| compound | symmetry | system | functional | remark | result |
|---|---|---|---|---|---|
| the aqueous cleavage of the Ta-O bond of TaO(OH)2-OTaO(OH)2 (a cluster model of Ta2O5) by HF2⁻ with NH4⁺ | - | 3 further explicit waters, etchant at 1 mol/L, its parts already together, a path on which the metal first binds the new group | LC-ωPBE-D3(BJ)/SMD//B3LYP-D4 | this method missed its lab check; in ωB97M-V/SMD it lies below a neighboring minimum, so is no barrier from that side; includes the metal's uptake of water; the metal may hold too few waters; forms with a further bridge, which can be much lower, were left out | Gibbs energy of activation for TS1 measured from the separated reactants (Ta-F formation and H transfer, 25 °C) -72.2 kJ/mol |
| GeO2/Ge(001) | - | O atom (bonded to 2 Ge at 1.77 to 1.83 Å with an angle of 134°; 2.8 Å from the defect's centre; 4.8 Å into the amorphous GeO2 from the interface) at an O vacancy (charge 0; 3.5 Å into the amorphous GeO2 from the interface) in a stack | HSE06 ΔSCF | atoms' shifts narrowly missed their lab check; one small model of the interface | O 1s chemical shift relative to the same atom in the absence of the defect -0.40 eV |
| tungsten | Pm-3n | A15 phase, under uniaxial tensile stress along [111] | GGA-PBEsol | the structure may change to another form before the highest stress | true tensile stress σ at ε = 37.5% 31.2 GPa; true tensile stress σ at ε = 40% 30.8 GPa; true tensile stress σ at ε = 42.5% 30.3 GPa |
| clean (110) surface of InP | - | surface In atom (bonded to 3 P, and to O of the adsorbate; 0.4 Å below the adsorbate-free surface's top heavy atom) beside intact adsorbed RuO4, surface concentration Γ = 0.68 nm⁻² | r2SCAN ΔSCF on r2SCAN+rVV10 geometries | its lab check passed, but had no case like this; partly dissociated, with a bond stretched by over 18%; its calibration, in a metal, may not carry over; at best metastable, as a reacted form is lower | EB(In 3d5/2) (adsorbate-free surface E_vac = 0, calibrated to one experimental line) 449.03 eV |
| pristine Ru(0001) slab | - | band of the symmetric Ru-N stretch of N bonded to C and three Ru (mixed with the motion of the slab's own bonds; one mode per cell) at the reacting site after the step NMe2* → NMe* + CH3* (earlier: NMe2 is adsorbed alone), computational cell 1.0 nm² in area | rev-vdW-DF2 | not checked against measurements; the product may have lower forms | IR intensity per cell with the field normal to the surface 0.0 km/mol |
| aqueous-phase hydrolysis of the Al-N linkage by H3O⁺ in the AlCl2(H2O)-NHAl(OH)2(H2O) cluster representing AlN | - | 3 additional explicit water molecules, 1 M etchant, hydrolysis | ωB97M-V/SMD//B3LYP-D4 | this method missed its lab check; the metal has fewer neighbors than in many solids, so may react far more easily than its film; the metal may hold too few waters; ωB97M-V's barriers on metals are below measured ones; forms with a further bridge, which can be much lower, were left out | electronic part (gas phase) of the Gibbs activation barrier at 25 °C 132.0 kJ/mol; continuum solvation contribution to ΔG‡ at 25 °C -80.5 kJ/mol; ΔZPVE term in ΔG‡ (25 °C) -9.3 kJ/mol; finite-temperature enthalpy correction to the Gibbs free energy barrier (without ZPVE) at 25 °C 2.0 kJ/mol; ΔG‡ − ΔH‡ at 25 °C (entropic term, −TΔS‡) -3.8 kJ/mol |
| bare Rh(111) | - | C atom (bonded to 3 H and C; one of 3 alike) of intact adsorbed dicobalt hexacarbonyl tert-butylacetylene, coverage 1.01 per nm² | r2SCAN ΔSCF on r2SCAN+rVV10 geometries | its lab check passed, but had no case like this; partly dissociated, with a bond stretched by over 18%; at best metastable, as a reacted form is lower; a charge-transfer final state, so the main line may lie higher | C 1s core-level binding energy (CLBE, Fermi-level reference, aligned to one measured peak) 284.04 eV |
| amorphous In-Ga oxide (In:Ga = 1:5) | - | O atom (bonded to 1 In and 2 Ga; 2.78 Å from the defect) at an O vacancy holding one H (charge +1; as H on metal; the missing O was bonded to 1 In and 2 Ga; nearest metals Ga at 1.8 Å, In at 2.3 Å, Ga at 3.0 Å, Ga at 3.6 Å and Ga at 3.7 Å) | LAK on r2SCAN geometries | such values missed their lab check; a learned potential made the glass; includes a lasting rearrangement of the glass | NQCC C_Q for ¹⁷O 5.10 MHz |
| gaseous SeMe(tBu) | - | name: (tert-butyl)(methyl)selenium | binary-encounter-Bethe (BEB) theory on G0W0 levels//ωB97X-D3(BJ) | not checked against measurements | electron impact energy at maximum σ_ion 68 eV |
| gas-phase dissociative ionization e⁻ + CuCl(NMe3) → Cu(NMe3) + Cl⁺ + 2 e⁻ | - | - | CCSD(T)//ωB97X-D3(BJ) | not checked against measurements | minimum energy thermochemically required for the reaction at 0 K 18.00 eV |
| outward diffusion of S at the Si-terminated PtSi(011) surface | - | axes b < a < c, 1.3 S atoms/nm², from its most stable site up to 2.37 Å deep to that on the surface | rev-vdW-DF2 + harmonic transition-state theory | not checked against measurements; a host atom moved far off its site; metastable, as a structure with a displaced host atom lies lower; the saddle leads to a state with a displaced host atom | log₁₀(k/s⁻¹) at 200 °C 12.5; log₁₀(k/s⁻¹) at 300 °C 12.6; log₁₀(k/s⁻¹) at 400 °C 12.6 |
| one Au atom on free-standing pristine monolayer 1T-PtSe2 | - | - | rev-vdW-DF2 on r2SCAN+rVV10 geometries | not checked against measurements; may not be converged | out-of-plane migration barrier through the layer from the landing site 1.76 eV |
| amorphous Ga-Zn-O with Ga:Zn = 1:2 | - | O atom (bonded to 1 Ga and 2 Zn at 1.77 to 1.96 Å), defect-free quenched configuration #5 | r2SCAN with semicore states | such values missed their lab check; a learned potential made the glass; the sign means little, as η is near 1 | NQCC C_Q for ¹⁷O -4.90 MHz |
| diamond cubic silicon | - | substitutional Au dopant complexed with a substitutional Se dopant (AuSi–SeSi), charge +1, spin 1, about C3v symmetry, nucleus: Si with 4 Si at 2.33 to 2.36 Å, 3.74 Å from the atom with the most spin, mean of 3 alike | r2SCAN on HSE06 geometries | the ground state is unsure | net unpaired spin inside the atomic Voronoi polyhedron 0.006 electrons |
| alpha-Al2O3 | R-3c | interstitial Ag, net spin 2 μB at charge +3 and 1 μB at charge +2 | HSE | the same atoms are lower as another defect; such energies were too low in their lab check | vertical photoluminescence energy for electron capture at charge +3 5.85 eV; vertical optical ionization energy, hole to the valence band, initial charge state +3 2.27 eV |
| HF attack with H3O⁺ on the Ge-Ge bond of GeH(GeH3)2-GeH3 in aqueous solution (germanium cluster model) | - | 3 extra explicit water molecules, etchant 1 M with components pre-complexed, dissociative route | ωB97M-V/SMD//B3LYP-D4 | this method missed its lab check; a structure keeps a stray imaginary mode | electronic complexation energy (reactant complex minus separated reactants) -27.2 kJ/mol |